Compound & Case & Functional & Remark & Mo 3d5/2 core-electron binding energy (CEBE) from EF on a scale anchored to one measured line [eV] & Mo 3d5/2 core-level shift with respect to the substrate line [eV] \\
\hline
Mo(110), with half a layer of O in threefold hollows (2×1) & surface Mo atom (bonded to O and 10 Mo, and to 2 C of the adsorbate; 1.1 Å below the adsorbate-free surface's top heavy atom; one of 2 alike) beside intact adsorbed 3-hexyne, coverage 0.89 per nm² & PBEsol ΔSCF on r2SCAN+rVV10 geometries & its lab check passed, but had no case like this; a bond of the surface opens & 228.15 & 0.25 \\